DFT results

At the PBEsol level, InGaNSb [P3m1, trigonal] ((0001) plane strained biaxially by +3%) shows a V/N of 22 Å³/atom.

According to HSEsol, HfZrS₂Se₂ [P3̄m1, trigonal] ((0001) plane strained biaxially by +2%) has a calculated minimum direct band gap of 1.797 eV.

At the PBE+D3(BJ) level, Mo2S3Te [Imm2] (+1.5% biaxial strain in the (010) plane) shows a longest Te–neighbour distance in the first coordination sphere of 2.703 Å and an out-of-plane strain normal to (010) of -0.652 %.

At the PBE level, NbWMo2 [Fm-3m] shows an elastic stiffness coefficient c44 of 92.31 GPa, a direction-averaged Drude plasma frequency of 7.493 eV, a product of resistivity and electron mean free path, averaged over directions of 7.312 10⁻¹⁶ Ω m², a VRH Poisson's ratio of 0.306, a longitudinal wave velocity of the polycrystalline aggregate of 5.784 km/s and a polycrystalline shear wave velocity of 3.055 km/s.